First-principles data

S$_3$Y$_2$ [R$\bar{3}$c, rhombohedral] (spin polarisation off) was studied in r2SCAN+rVV10, where its mass density equals 3.62 g/cc and its cohesive energy E$_c$ equals 5.98 eV/atom. Experimentally, S3Y2 (P21/m) has a cohesive energy of 5.91 eV per atom (heats of formation). Experimentally, S3Y2 (δ, P21/m) has a density of 3.87 g/cm³.